CdHg3S4 (space group P-43m); rSCAN; enthalpy of formation -0.35 eV per atom
MnSrCs2Br6 (space group Fm-3m); DFT-HSE06; enthalpy of formation -1.93 eV per atom
Cu3ZnMg2 (space group R-3m); DFT (LDA); calculated bandgap 0.00 eV
Ta2ZnSe6 (space group P4_2/mnm); DFT-PBEsol; density of electronic states g(E) within roughly 0.4 eV on either side of the Fermi level 0.366 states/eV per atom
YLuAt6 (space group Amm2); PET-MAD-S 1.6+D3(BJ) (machine-learned potential); incompressibility 12 GPa
ordered GaAs0.75Sb0.25 (space group P3m1); PBEsol+D3(BJ); enthalpy of formation -0.18 eV per atom
PbCaF6 (space group Fm-3m), at 4 GPa; r2SCANh; calculated bandgap 5.97 eV
Pt4Pd3Si (space group I4/mmm); DFT-PBEsol; average volume per atom 14.5 Å³/atom
Cr4TaTi (space group F-43m), under biaxial strain of -2% in the (110) plane; PBEsol+DMFT; maximum dynamically screened moment of a d shell in the paramagnetic state 0.142 Bohr magnetons; instantaneous d-shell moment (maximum over sites) 1.971 Bohr magnetons; quasiparticle mass enhancement factor m*/m_b 1.209
Al3BN2P2 (space group P-4m2), under biaxial strain of +2.4% in the (001) plane; TPSS; elastic strain energy 9.503 meV per atom; average in-plane normal stress (+ tensile, − compressive) 4.803 GPa
ordered Sc3SiTe1.5Se0.5 (space group C2); r2SCAN+SOC; enthalpy of formation -1.27 eV per atom
Mg4InNbO8 (space group F-43m); HSE06+BSE; E_b (lowest direct exciton) 0.642 eV; n_BSE(589 nm) 1.977
SnPtPdSc (space group F-43m); DFT-PBEsol (remark: without LO-TO splitting); highest-frequency Γ mode without LO–TO splitting 212 cm^-1
Pt2Si2S3O3 (space group Cm); r2SCAN+rVV10; m_e* 0.79 m_0
YScIrZn (space group F-43m); DFT-HSE06; density of electronic states g(E) within roughly 0.2 eV on either side of the Fermi level 0.482 states/eV per atom; mean carrier speed at the Fermi energy 6.461 10⁵ m/s; Hill-averaged shear modulus G_H 34.69 GPa; Hill Young's modulus E_H 94.23 GPa; stiffness matrix element C11 158.6 GPa; stiffness matrix element C12 86.56 GPa
TiW3N4 (space group P-6m2); DFT-PBEsol; density of electronic states g(E) within roughly 0.2 eV on either side of the Fermi level 0.387 states/eV per atom